DFT results

According to r²SCAN, Ta in an interstitial position (Ta_{i}) in Si (net spin 2 μB at charge +1 and 1 μB at charge 0) (remark: the spin is unsure; such barriers missed their lab check, and real ones can be far lower) has a Marcus capture barrier (electron capture at charge +1) of 0.45 eV and a Marcus capture barrier (hole capture at charge 0) of 0.29 eV.

At the HISS level, oxygen vacancy in amorphous In–Ga–Zn–O (In:Ga:Zn = 5:1:3) (mean over sites) (remark: a learned potential made the glass; not checked against measurements) shows a lowest single-hop barrier (charge +2, the vacancy moves) of 0.68 eV.

At the r²SCAN-D4//ωB97X-D3(BJ) level, the reactant complex of the gas-phase oxidative addition Ir(acac) + H2O → IrH(acac)(OH) (singlet; acac: acetylacetonate) (remark: not checked against measurements) shows an enthalpy at 298 K relative to the separated reactants of -108.4 kJ/mol.

At the rev-vdW-DF2 level, RuH(PF3) adspecies on the Al termination of RuAl(100) shows a shortest bond from adsorbate Ru to surface Al of 2.41 Å, a shortest bond from adsorbate Ru to surface Ru of 2.88 Å, a Ru-P bond length within the adsorbate of 2.18 Å, a longest F-P bond length within the adsorbate of 1.60 Å and a Ru-H bond length within the adsorbate of 1.64 Å.

According to r²SCAN+rVV10, a freestanding ZrO2 membrane with (110) faces and 2 cation layers, derived from the tetragonal P42/nmc polymorph (indexed on a 3.6 × 3.6 × 5.2 Å cell, with 2 × (O replaced by 2 F) on each face per 26 Å² cell) (remark: not checked against measurements; the film left that phase as it relaxed, and what it became depends on the search) has an excess stress per face along the cell's 5.08 Å edge (positive if tensile) of -0.44 N/m, an excess stress per face perpendicular to the cell's 5.08 Å edge (positive if tensile) of -2.24 N/m and a magnitude of the shear excess stress per face along the cell's 5.08 Å edge of 0.00 N/m.

At the harmonic transition-state theory on optB88-vdW//rev-vdW-DF2 level, the reaction SiCl3N(C(CH3)(NCH3))(CH3)* → SiCl2N(C(CH3)(NCH3))(CH3)* + Cl* on Ni/Si-terminated NiSi(111) (remark: the same calculation in rev-vdW-DF2 missed its lab check on barriers) shows a log10 of the backward rate constant in s⁻¹ (300 °C, per site at unit coverages) of -8.7 and a log10 of the reaction probability per collision from the gas (300 °C) of -2.6.

According to CCSD(T)//ωB97X-D3(BJ), the gas-phase dissociative ionization e⁻ + AsH(iPr) → As(iPr) + H⁺ + 2 e⁻ (remark: not checked against measurements) has a thermochemical threshold energy at 0 K of 16.50 eV.

According to optB88-vdW on rev-vdW-DF2 geometries, an ordered monolayer of the phosphonic acid C11H25O3P (R-PO(OH)2 → RPO3H* + ½ H2, R = undecyl) on (110) face of bare molybdenum (remark: this kind of calculation missed its lab check) has a packing density with the lowest energy per molecule (out of 3.58, 4.09 and 4.77) of 4.77 molecules/nm².